DFT results

formula  symmetry  method  result
hexagonal Y₂Co₂Te  P6₃/mmc, hexagonal  r²SCAN  max. atomic-sphere spin moment m_s 1.66 μB; average spin splitting within 1 eV below the valence band maximum 0.004 eV; average spin splitting in the lowest 1 eV of unoccupied states 0.014 eV; maximal spin polarization P of the charge current 0.0 %; relative energy of the lowest-lying non-altermagnetic spin structure (lowest altermagnet taken as zero) -1.1 meV per magnetic atom
cubic Sr₈N₄S  F4̄3m, cubic  HSE  calculated VBM–CBM gap 1.1 eV